Compound	Space group	Case	Method	Remark	Result
sphalerite-type cadmium telluride	-	Mo-on-Cd substitution (Mo<sub>Cd</sub>), total magnetic moment 2 μB for q = +2 and 3 μB for q = +1	r2SCAN	-	ΔQ in the one-dimensional configuration coordinate diagram (+2/+1) 6.18 amu^½ Å; maximum displacement of any atom between the q = +2 and q = +1 geometries 0.23 Å
Ir(111) surface with a (2×2) overlayer of O in fcc hollows at 0.25 ML coverage	-	band of the skeletal bend at CH bonded to two C and Ru (mixed with the bend of CH bonded to two C and Ru; the 2nd highest in wavenumber of 3 such; one mode per cell) at the reacting site after the step Ru(EtCp)2 → C14H17Ru* + H* (Ru(EtCp)2 dissociates at a C-H bond of an ethyl's CH3), in-plane cell area of 1.0 nm²	PBEsol	such values missed their lab check in r2SCAN+rVV10; the product may have lower forms	harmonic vibrational frequency 818 cm⁻¹
bixbyite indium sesquioxide	No. 206	Mg-on-In substitution next to a Ti-on-In substitution (Mg<sub>In</sub>–Ti<sub>In</sub>), charge +1, spin 1/2, on the In site with 6 O at a mean 2.18 Å and the In site with 6 O at a mean 2.19 Å, about C1 symmetry, nucleus: Mg with 6 O at 2.07 to 2.48 Å, part of the defect, 2.48 Å from the atom with the most spin	PBEsol on HSE06 geometries	a lower, rearranged state exists; the isotropic part lacks core polarization	²⁵Mg isotropic hyperfine coupling constant 0.61 MHz; anisotropic ²⁵Mg hyperfine coupling constant b (A∥ = a + 2b) -0.13 MHz
a-SiO<sub>2</sub> on a-InGaZnO<sub>4</sub>	-	interstitial H (charge +1; 2.5 Å into the amorphous InGaZnO4 from the interface; nearest its centre are H at 0.0 Å, O at 1.0 Å and O at 1.7 Å) in a stack	PBEsol on HSE06 geometries	atoms' shifts narrowly missed their lab check; one small model of the interface	defect-induced Ga 2p core-level binding-energy shift without final-state effects, for an individual atom 3.3 Å from the defect centre 0.09 eV; defect-induced O 1s core-level binding-energy shift without final-state effects, for an individual atom 3.4 Å from the defect centre 0.13 eV; defect-induced Ga 2p core-level binding-energy shift without final-state effects, for an individual atom 3.5 Å from the defect centre 0.15 eV; defect-induced O 1s core-level binding-energy shift without final-state effects, for an individual atom 3.5 Å from the defect centre 0.16 eV
HfO<sub>2</sub>(001) (monoclinic, hydroxylated, bridging OH at 7.6 nm⁻²)	-	C atom (bonded to 2 C and N) of intact adsorbed aniline, θ = 0.95 nm⁻²	PBEsol ΔSCF on r²SCAN+rVV10 geometries	its lab check passed, but had no case like this	BE(C 1s) relative to E<sub>vac</sub> of the surface prior to adsorption (single-line experimental calibration) 291.11 eV
BaTiO<sub>3</sub> (perovskite, 8 f.u. cell, 1 Y in place of Ba, 1 Al in place of Ti)	-	SG Cm, 1 SQS, stress = 0, pseudocubic a ≤ b ≤ c	PBEsol on r²SCAN+rVV10 geometries	not checked against measurements	average a-axis dynamical effective charge of barium 2.79 e; mean Born effective charge Z*<sub>bb</sub> of Ba 2.79 e; ⟨Z*<sub>cc</sub>⟩ of Ba 2.83 e; average a-axis dynamical effective charge of yttrium 4.02 e; mean Born effective charge Z*<sub>bb</sub> of Y 4.02 e; ⟨Z*<sub>cc</sub>⟩ of Y 3.85 e
gaseous AgBr	-	name: silver monobromide	binary-encounter-Bethe (BEB) theory on G0W0 levels//ωB97X-D3(BJ)	not checked against measurements	rate coefficient for ionization by electron impact (Maxwell–Boltzmann distribution, k_BT_e = 2 eV) 5.7e-16 m³/s; rate coefficient for ionization by electron impact (Maxwell–Boltzmann distribution, k_BT_e = 3 eV) 3.8e-15 m³/s; rate coefficient for ionization by electron impact (Maxwell–Boltzmann distribution, k_BT_e = 5 eV) 2.1e-14 m³/s; rate coefficient for ionization by electron impact (Maxwell–Boltzmann distribution, k_BT_e = 10 eV) 8.9e-14 m³/s
cubic Y2O3	Ia-3	interstitial O, net spin 1 μB at charge -1 and 0 μB at charge -2	HISS + one-dimensional multiphonon theory with HSE06 coupling	one charge is never the lowest (negative U); the host also self-traps holes; from an extrapolated curve; near or past the s-wave limit, so it only shows fast capture; depends on where the coupling is taken; such values missed their lab check badly, and real capture can be far faster	hole-capture cross section of the -2 charge state at 300 K, direct multiphonon process 4.9e-14 cm²
a-InGaZnO (In:Ga:Zn = 2:3:1)	-	Ga atom (bonded to 5 O; to 4 O without the defect; 3.88 Å from the defect) at an O vacancy with one H 3.9 Å away (charge -1; as H on metal; the missing O was bonded to 1 In, 2 Ga and 1 Zn; the metals nearest to the vacant site are Zn at 1.5 Å, Ga at 1.8 Å, Ga at 2.1 Å, Zn at 2.6 Å and In at 3.6 Å)	HSE06 on r²SCAN geometries	such values missed their lab check; a learned potential made the glass; metals trap two of the electrons, and in HSE06 such forms are almost never as stable as charge +1	⁷¹Ga NMR quadrupolar coupling parameter C_Q -12.5 MHz
a-Al<sub>2</sub>O<sub>3</sub> surface at a coverage of 7.2 F nm⁻²	-	etch step *AlF2 + *O + HF(g) + H2O(g) → *AlF2-F + *O-H + H2O(g), where F is shared with Al (HF splitting its H-F bond over AlF2 and O, with H2O as the proton's relay), initial bond lengths of the site's one Al: Al–F 1.65 and 1.72 Å, Al–O 1.79 and 1.82 Å, 1.11 nm² surface cell	rev-vdW-DF2//r²SCAN+rVV10	not checked against measurements; a higher saddle may lie on the way; one patch of a glass that a learned potential made; one site of one small amorphous model; other bonds change too; the barrier may be largely the molecule's release from another site; the molecule first splits at other atoms; the saddle covers only a later part of the step; the surface is metastable, as it has a lower form	forward barrier from the adsorbed state 0.62 eV; ΔE‡ measured from the separated reactants -1.48 eV
amorphous SiC:H dielectric whose H atomic fraction is 42% (represented by Si<sub>40</sub>C<sub>44</sub>H<sub>60</sub>)	-	reaction Si-CH3 + H2S → Si-SH + CH4 of one molecule with one Si-CH3 bond, at one 1.89 Å bond picked for a low product, with the attacked Si bonded to 4 C, and the leaving C to 3 H and 1 Si at angles of 104°, 109° and 122° to the bond, with the molecule beside it, before it reacts	r²SCAN+rVV10	the glass is a bond-switching model	distance of the departing carbon atom from the attacked silicon atom 1.90 Å; Si–S distance (attacked atom to the molecule's S) 5.43 Å; separation between the incoming molecule's S and the transferred H 1.34 Å; distance between the leaving C and the transferred H 3.20 Å
cleavage of the Al–O bond by HCl in water for the AlCl₂(H₂O)-OAl(OH)₂(H₂O) cluster model of Al₂O₃	-	3 more waters included explicitly, 1 mol dm⁻³ etchant with its components already associated, metal first takes up the new ligand	LC-ωPBE-D3(BJ)/SMD//B3LYP-D4	this method missed its lab check; includes the metal's uptake of water; the metal may hold too few waters; forms with a further bridge, which can be much lower, were left out	ΔG<sub>RC</sub> relative to isolated reactants (T = 25 °C) -48.0 kJ/mol; first transition-state free energy with respect to infinitely separated reactants (aluminum–chlorine bond formation and hydrogen transfer, 25 °C) -21.3 kJ/mol; G(intermediate) − G(separated reactants) at 25 °C (bond intact, new non-aqua ligand on the metal) -28.7 kJ/mol; Gibbs free energy of TS2 (Al–O bond cleavage) relative to the separated reactants at 25 °C 14.7 kJ/mol; ΔG(separated reactants → product complex) at 25 °C -10.7 kJ/mol